Calculations on La6Sc3Pd2Ir10Sb9 in C222 (close pair) with PET-OMat-S (machine-learned potential) yield an interaction energy of the pair (negative for attraction) of -0.229 eV. With DFT-LDA, we obtain for As2Ga9In15Se10Te12 in Cm (close pair) (remark: doubtful: it includes the strain energy of another functional's geometry) an interaction energy of the pair (negative for attraction) of -0.182 eV. With HSE06 hybrid DFT, we obtain for Ca6Mg3Cu10Au2Ga9 in P2 (far pair) (remark: doubtful: it includes the strain energy of another functional's geometry) an interaction energy of the pair (negative for attraction) of -0.481 eV. With PET-OMat-S (machine-learned potential), we obtain for Sr3Ca15Bi2Te16 in P1 (close pair) an interaction energy of the pair (negative for attraction) of -0.071 eV.